DFT results

formula & space group & case & functional & remark & result & measured \\
\hline
CsScS2 & R-3m & - & r2SCAN & - & lattice parameter a 3.884 Å; unit-cell edge length c 23.91 Å; volumetric mass density 3.859 g/cm3; average nearest-neighbor distance 2.834 Å & - \\
In3Al2N4Sb & R3m & - & HSE03 & - & DOS within ~0.2 eV of EF 0.098 states/eV per atom & - \\
Si7Sn & I-42m & - & HSE06 & - & calculated min. direct gap 1.188 eV & - \\
NbSiAs & P4/nmm, tetragonal & - & HSE06 & - & enthalpy of formation -0.7 eV atom⁻¹ & - \\
CaZn3O4 & Amm2 & - & PBEsol & - & me* 0.23 m0 & - \\
Cs2NaLiSe2 & P-4m2, tetragonal & - & DD-PBE0+SOC & - & calculated band gap 3.8 eV & - \\
Al4InP4Sb & I-4, tetragonal & - & PBEsol & - & isotropic aggregate VP 6.107 km/s; polycrystalline transverse sound velocity 3.385 km/s; Debye temperature from elastic constants 395.5 K & - \\
MoTaN & P4/nmm, tetragonal & cell parameters taken from ZrTaN & r2SCAN & - & DOS within ~0.2 eV of EF 0.608 states/eV per atom; intraband plasma frequency ωp (isotropic average) 4.586 eV; intraband plasma energy for polarisation parallel to the basal plane 4.736 eV; intraband plasma energy for polarisation parallel to the c axis 4.271 eV; direction-averaged ρλ 10.80 10⁻¹⁶ Ω m²; resistivity–mean free path product in the basal plane 9.951 10⁻¹⁶ Ω m² & - \\
CdPbN2 & I-42d, tetragonal & - & PET-MAD-S 1.6 (machine-learned potential) & - & bulk modulus 103 GPa & - \\
Hf2MoFe & Fm-3m, cubic & - & LDA & - & calculated band gap 0.0 eV & - \\
CaCd3F8 & Pm-3m, cubic & - & PET-OMAD-S (machine-learned potential) & - & polycrystalline transverse sound velocity 2.356 km/s; Debye temperature from elastic constants 335.0 K & - \\
SrCu2O3 & Cmmm & - & HSE06 & - & DOS within ~0.4 eV of EF 0.232 states/eV per atom & - \\
diyttrium triselenide & C2/m, monoclinic & (001) plane strained biaxially by -1.5% & PET-OMat-S (machine-learned potential) & - & lowest ω_opt(Γ) (< 0 if imaginary) 72.74 cm⁻¹ & - \\
In6P3Sb2As & C2/m, monoclinic & - & PET-OMat-S (machine-learned potential) & - & enthalpy of formation 0.0 eV atom⁻¹ & - \\
monoclinic wolframite scandium orthoniobate & - & +3% biaxial (001) strain at constant perpendicular cell length & PBEsol & - & E_strain 24.46 meV/atom; mean biaxial stress (tension positive) 10.60 GPa & - \\
RaMgPH & P3m1, trigonal & (0001) plane strained biaxially by -1% & r2SCAN & - & low-frequency dielectric constant 14 & - \\
AgScI4 & I-4, tetragonal & at 3 GPa & EV93 & - & one-third of the trace of the high-frequency dielectric tensor 4.850; orientationally averaged refractive index in the long-wavelength limit 2.202; refractive index difference ne − no -0.010 & - \\
AlNiCu & Imma & - & PET-OMat-S (machine-learned potential) & - & enthalpy of formation -0.2 eV atom⁻¹ & - \\
BeCd2ZnTe4 & I-4, tetragonal & - & PBEsol & without LO-TO splitting & highest Γ-point phonon frequency 438 cm⁻¹ & - \\
Ni6BiSb & Cmmm, orthorhombic & - & r2SCAN & - & DOS within ~0.4 eV of EF 0.877 states/eV per atom; highest Gamma-point phonon wavenumber of the calculated cell 247.0 cm⁻¹; alloy formation enthalpy from the I4/mmm parent compounds Ni3Sb and Ni3Bi 4.854 meV/atom & - \\
TaCuAl2 & P4/mmm, tetragonal & - & r2SCAN & - & volumetric mass density 8.444 g/cm3; average nearest-neighbor distance 2.730 Å; lattice parameter a 3.940 Å; unit-cell edge length c 3.782 Å; mean distance between the aluminum site and the 12 closest atoms 2.749 Å & - \\
GaAl2P3 & P3m1, trigonal & - & GLLB-SC & - & calculated min. direct gap 3.272 eV & - \\
Rb2MgI3Cl & Immm, orthorhombic & - & r²SCAN+D3(BJ) & - & low-frequency dielectric constant 8 & - \\
zinc-blende magnesium selenide & F-43m, cubic & +3% biaxial (001) strain at constant perpendicular cell length & MN12-L & - & calculated min. direct gap 2.995 eV & unstrained MgSe (zinc blende, F-43m): band gap 4.05 eV (300 K) \\